Calculated properties

Within B3LYP-D4/C-PCM, the first intermediate in the aqueous cleavage of the Si-N bond of Si(NHSiH3)2(NH2)-NHSiH3 (a cluster model of silicon nitride) by OH⁻ (3 further explicit waters, etchant at 1 mol/L, associative path; at this point: adduct) is found to have a distance between the central Si and the leaving N of 1.760 angstrom, a new Si–O bond length of 1.863 angstrom and an angle between the newly bound group and the leaving group at the reaction center of 86 deg.
The ligand transfer F* + AlCl(CH3)2 → CH3* + AlFCl(CH3), which hands CH3 to a top Zn atom (originally bonded to 4 F and 1 O) on (10-10) surface of fluorinated wurtzite-type ZnO, 11.9 F atoms/nm² (A = 1.34 nm² per surface cell) was studied in r2SCAN+rVV10 (remark: this method missed its lab check on barriers; a higher saddle may lie on the way; a lower path may exist; the surface is metastable, as it has a lower form), where its forward activation barrier starting from the adsorbed reactant equals 1.10 eV, its transition-state energy relative to the separated reactants equals -0.94 eV, its reverse activation barrier relative to the adsorbed products equals 1.45 eV and its E_a,overall (largest rise from any state to a later one, incl. desorption) equals 2.01 eV.
pseudomorphic Pd on Ag(100) (2 monolayers) was studied in r2SCAN+rVV10, where its work function equals 5.12 eV, its nearest-neighbour distance between first-layer atoms and substrate Ag atoms equals 2.79 angstrom, its net Bader charge per atom of the first layer equals -0.05 e, its layer-resolved Hirshfeld spin moment per atom of the top layer, absolute value equals 0.20 μB and its top-layer d-band centroid relative to the Fermi energy equals -1.53 eV.
the reactant complex of the gas-phase protolysis WH2Cp2 + HCOOH → WH2(HCOO)Cp + CpH (singlet) was studied in ωB97M-V//ωB97X-D3(BJ) (remark: not checked against measurements), where its 298 K enthalpy referenced to the isolated reactants equals -40.8 kJ/mol.
Within r2SCAN+rVV10, monoclinic (P21/c) Hf0.5Zr0.5O2 with Ti on 12.5% of the cation sites (clamped to the polar phase's (001) plane at +2% biaxial strain, in its own lowest orientation, one quasi-random Hf14Zr14Ti4O64 cell) is found to have a mean atomic charge of Ti from Bader analysis of 2.35 e, a mean atomic charge of Hf from Bader analysis of 2.72 e, a mean atomic charge of Zr from Bader analysis of 2.68 e and a mean atomic charge of O from Bader analysis of -1.33 e.
Cl at the Σ9 (221)[1-10] symmetric tilt boundary in body-centred cubic Mo (substitutional solute on the Mo site, 3.36 atoms nm⁻²) was studied in r²SCAN, where its minimum Cl–Mo separation equals 2.41 angstrom, its QTAIM (Bader) atomic charge of the Cl solute equals -0.92 e and its segregation-induced normal expansion of the grain boundary, relative to the undecorated boundary equals 0.01 angstrom.
Within HSE06 on r2SCAN geometries, Ge (Fd-3m) with Al on 3.12% of the Ge sites (1.4×10²¹ cm⁻³) (periodic array of neutral dopants, at the undoped r2SCAN lattice, no spin-orbit coupling, conduction band edge taken at L) (remark: not checked against measurements) is found to have an E_V(doped) − E_V(undoped) with the host cores aligned of 0.131 eV, a valence-band-edge spectral weight after doping of 97 %, an Al character of the VBM of 2.3 %, a doping-induced conduction band edge shift (aligned at the host cores) of 0.113 eV, a CBM spectral weight of 94 % and an aluminum character of the conduction band edge of 1.3 %.
a wurtzite GaN(0001) thin-film capacitor with its top and bottom Cr(110) electrodes shorted together (8 cation planes thick, bcc Cr strained to fit the film, single domain, planes counted from the interface that the polarization points away from) was studied in r2SCAN+rVV10 (remark: not checked against measurements; an interface reacted), where its DOS(E_F) of cation plane 7 equals 0.016 per eV per cation and its DOS(E_F) of cation plane 8 equals 0.062 per eV per cation.
Within HSE06-D3//r2SCAN+rVV10, H2O adsorbed on Si0.5Ge0.5(100)-(2×1), with one H on each dimer atom (coverage 0.82 per nm², intact) (remark: not checked against measurements; one random arrangement of the alloy) is found to have an adsorbate binding energy E_b (more negative = stronger binding) of -0.24 eV.
the gas-phase dissociation SiH2(NMe2)2⁺ → SiH(NMe2)2⁺ + H was studied in ωB97M-V//ωB97X-D3(BJ) (remark: not checked against measurements), where its dissociation energy D_0 equals 1.59 eV.
Within LAK ΔSCF on r2SCAN geometries, an Al atom (bonded to 5 O at 1.80 to 1.91 Å; 3.9 Å into the amorphous Al2O3 from the electrode's outer plane) in a stack of amorphous Al2O3 sandwiched between two Ru(0001) electrodes (remark: atoms' shifts narrowly missed their lab check; one small model of the interface; the stack has a lower, rebuilt form; the oxide's binding energies are probably too high) is found to have an Al 2p CEBE (zero at E_F, scale calibrated to one measured line) of 74.56 eV.
Within r2SCAN+rVV10, zinc blende Al0.83Sc0.17N doped with 4.17% Y on the cation sites (unstressed, disorder represented by a single Al38Sc8Y2N48 quasirandom cell) (remark: not checked against measurements) is found to have a ΔE relative to wurtzite of 83.5 meV per formula unit.
Within scalar-relativistic MP2, the isolated neutral Ru–Tl diatomic system (lowest state found, head-on (180° c.m. scattering), c.m. energies) (remark: not checked against measurements; lacks spin-orbit coupling, which matters here; less sure, as one determinant describes the pair poorly; far from CCSD(T), as second order isn't enough) is found to have a r_min(E = 10 eV) of 1.741 angstrom.
Within GGA-PBEsol, P42/nmc-phase ZrO2 with 6.25% Al cation substitution, charge-compensated by vacancies on 1.56% of O sites, plus uncompensated vacancies on another 1.56% of O sites (unstressed, disorder represented by a single Zr30Al2O62 quasirandom cell) (remark: not checked against measurements) is found to have a calculated E_gap (counting any defect levels) of 1.17 eV.
2H-phase MoSe2 (P63/mmc) with 4.17% Nb-for-Mo substitution (dopant concentration 6.7×10²⁰ cm⁻³) (non-SOC calculation, bulk layered phase, ordered array of charge-neutral dopants, undoped lattice constants from r2SCAN+rVV10) was studied in LAK on r2SCAN+rVV10 geometries (remark: not checked against measurements), where its energy of the conduction valley at 0.25 of the way from K to H relative to the band edge (undoped host) equals 0.172 eV, its change on doping in the energy of the conduction valley at 0.25 of the way from K to H relative to the band edge equals 0.015 eV, its depth of the valence valley at K below the valence band edge (undoped host) equals 0.315 eV and its change on doping in the depth of the valence valley at K below the valence band edge equals -0.054 eV.
Within rev-vdW-DF2 on r2SCAN+rVV10 geometries, one Cr atom on free-standing graphene with a six-atom hole (one ring) whose 6 rim atoms each carry one H (remark: the same calculation in r2SCAN+rVV10 missed its lab check) is found to have an E_bind at the most favourable binding site, free-atom reference, positive when bound of 0.62 eV, an E_TS − E_free atom for penetration through the sheet of 0.59 eV, a ΔE_min (ref. adatom on pristine sheet) of -0.21 eV and an energy of the penetration transition state referenced to the adatom on the pristine sheet of 1.00 eV.